SiCP2 (space group P21) | DFT (PBEsol) | density of electronic states g(E) within roughly 0.4 eV on either side of the Fermi level: 0.257 states/eV per atom | relative energy E_rel (reference: Pmn21 ordering): 28.91 meV per atom
Mo4MnGaSe8 (space group F-43m), -1% biaxial strain in the (111) plane | r2SCAN meta-GGA | density of electronic states g(E) within roughly 0.4 eV on either side of the Fermi level: 0.455 states/eV per atom | spin polarisation near the Fermi level: -86.09 % | largest single-site spin moment (m_max): 3.218 μ_B